[r2SCAN+rVV10] a free-standing (0001) film of 4 cation layers cut from hexagonal (P-3m1) La2O3, indexed on a 3.9 × 3.9 × 6.1 Å cell, 2×2 cell, with 3 H2O taken up on each face per 53 Å² cell (remark: not checked against measurements; the film left that phase as it relaxed, and what it became depends on the search; the phase may yet survive in DFT): excess stress per surface in the direction of the 7.86 Å cell edge (positive values tensile) = 0.09 N/m, excess stress per surface transverse to the 7.86 Å cell edge (positive values tensile) = 0.09 N/m, magnitude of the excess stress σ_xy per face (x along the 7.86 Å cell edge) = 0.00 N/m